[r2SCAN+SOC] In2LaPt (space group Cmcm), on the lattice of Mg2LaPt: N(E) within ~0.2 eV of EF = 0.621 states/eV per atom
[PBEsol] TiVO4 (space group I-4m2), in the unit cell of TiNbO4: N(E) within ~0.2 eV of EF = 0.609 states/eV per atom, spin polarisation near the Fermi level = 96.55 %, max. atomic spin moment ms = 0.983 μ_B
[LDA] Au6InAl (space group P4/mmm): N(E) within ~0.2 eV of EF = 0.333 states/eV per atom
[r²SCAN] MoMnOsZn (space group F-43m): N(E) within ~0.2 eV of EF = 0.742 states/eV per atom, average vF = 3.525 10⁵ m/s, spin polarisation near the Fermi level = 16.50 %, max. atomic spin moment ms = 3.818 μ_B